Calculated properties

When neutral Si–O bond hydrolysis in Si(OSiH₃)F₂–OSiH₃ (SiO₂ cluster model) in water (competing associative path, not the lowest found, 3 extra explicit waters, pure water) is calculated with PBE0-D3(BJ)/SMD//B3LYP-D4 (remark: this method missed its lab check), the ΔG‡ at 25 °C (maximum rise in G from the reactants or any prior minimum) is 45.7 kJ/mol.
We ran LC-ωPBE-D3(BJ)/SMD//B3LYP-D4 on the aqueous cleavage of the Si-Si bond of SiH-Si at a corner of a ten-atom cage cut from silicon and capped with H, as on a (111) face (a cluster model of silicon) by F⁻ (with 3 extra explicit water molecules and 1 M etchant, via an associative route) (remark: this method missed its lab check) and found that its ΔG‡ at 25 °C (maximum rise in G from the reactants or any prior minimum) is 132.9 kJ/mol and its log10 of the Eyring rate constant per bond (s⁻¹) at 25 °C and 1 M etchant is -10.5.